Formula & Symmetry & Case & Functional & Remark & Transverse speed of sound in a polycrystal [km/s] & Elastic Debye temperature [K] \\
\hline
TaMnAl$_2$ & P4/mmm & - & HSE06 hybrid DFT & doubtful: it relaxed to a cell whose proportions differ from the given one's by over 8% & 3.090 & 405.7 \\
MoAgCl$_6$ & R$\bar{3}$ & - & DFT (PBEsol) & - & 1.723 & 202.5 \\
BiSF & P6$_3$mc & - & r2SCAN+D3(BJ) & - & 1.662 & 200.8 \\
FrCsMnF$_5$ & Pmmm & on the lattice of FrRbMnF5 & HSE06 hybrid DFT & - & 1.656 & 197.8 \\
SnSi$_5$C$_6$ & P$\bar{4}$m2 & - & GFN1-xTB (tight binding) & - & 5.570 & 812.7 \\
Zr$_2$FeIr$_2$CoGa$_2$ & P$\bar{4}$m2 & - & HSE06 hybrid DFT & - & 2.904 & 391.2 \\
CuGa$_2$Te$_4$ & P$\bar{4}$2m & - & DFT-LDA & - & 1.656 & 181.7 \\
Mn2Mo3Pt2Ni3 & P4/mmm & - & DFT (PBEsol) & - & 3.026 & 424.8 \\